DFT results

vdW-DF2 run on HgLi2HF6 (C2/m, monoclinic), neutral V_Li defect, 30 atoms/cell finished: density of states within about 0.4 eV of the Fermi level = 0.241 states/eV per atom
ωB97X run on AlCdAgTe3 (Cm, monoclinic), Co_Al defect, 1 out of 6 finished: largest spin moment on one atom = 2.468 μB
DFT-LDA run on hexagonal Na3P (P63/mmc), (10-10) surface, 12.8 Å film finished: work function = 3.14 eV
r2SCAN meta-GGA run on Al3GaIn2Sb6 (Pm, monoclinic), As_Sb defect (site 4 of 6), 1 out of 24 finished: lattice constant a = 7.681 Å, lattice constant b = 4.431 Å, lattice constant c = 10.87 Å, mean distance from the doped site to its 4 nearest neighbours = 2.552 Å, change in volume per atom = -0.990 %
HSE06 hybrid DFT run on Ti2La2SiO9 (C2/m, monoclinic) finished: energy of formation = -3.39 eV/atom
HSE06 hybrid DFT run on Cd2MgSeTe2 (P3m1, trigonal) finished: calculated widest gap near the Fermi level = 1.404 eV, calculated gap between filled and empty levels = 1.404 eV
r2SCAN meta-GGA run on C15 Co2Ti (remark: doubtful) finished: net moment = 0.68 μB/atom
HSE06 hybrid DFT run on In7P5As2 (I-4m2, tetragonal), Pb_In defect (site 2 of 4), 1 out of 14 (remark: doubtful: it includes the strain energy of another functional's geometry) finished: substitution energy = 1.64 eV
GGA-PBEsol run on Al3Au2IrZrHf2 (Amm2, orthorhombic), neutral V_Au defect, pure-element reservoirs, 36-atom supercell finished: defect formation energy = 3.22 eV
GGA-PBEsol run on Pb4SSe3 (P-1), Sb substituting for S, 1 in 4 (remark: doubtful) finished: substitution energy = 1.89 eV
MS1 run on AgAuZr2 (P4/mmm, tetragonal), neutral V_Zr defect, 32 atoms/cell finished: density of states within about 0.4 eV of the Fermi level = 1.003 states/eV per atom
r2SCAN meta-GGA run on Co4Zr2HfSi4 (Imm2, orthorhombic) finished: density of states within about 0.4 eV of the Fermi level = 0.636 states/eV per atom, energy of mixing from Hf3Co4Si4 and Zr3Co4Si4 in the Immm structure = -7.820 meV/atom
GGA-PBEsol run on HfLa4As5 (I4, tetragonal), (100) face, t_film = 4.7 Å finished: density of states within about 0.2 eV of the Fermi level = 0.678 states/eV per atom
r2SCAN meta-GGA run on PtIrTiMg (I-4m2, tetragonal), (100) face, t_film = 8.3 Å finished: surface energy = 2.09 J/m2
DFT-LDA run on IrY6O12 (R-3, rhombohedral), neutral O_i defect, 38 atoms/cell finished: net spin moment of the cell = 6 μB, largest spin moment on one atom = 1.458 μB
HSE06 hybrid DFT run on AgCl (P42/mnm), (100) surface, 7.1 Å film (remark: doubtful: it includes the strain energy of another functional's geometry) finished: surface energy = 0.09 J/m2